Simulation summary

Compound  System  Theory  Remark  Bader charge on the adsorbate (net) [e]  Work function change upon adsorption, ΔΦ [eV]  Highest harmonic wavenumber of the adsorbate [cm^-1]
single N atom adsorbed on Mo(110) with 1.7 preadsorbed C6H5CH2CH3 per nm²  1.75 nm² cell, PhEt: ethylbenzene  rev-vdW-DF2  the search may have missed a lower arrangement of the layer  -1.24  0.04  547